When orthorhombic TiAgCuFr₂S₄ (#21) is calculated with DFT-PBEsol, the volume is 26.0 Å³/atom.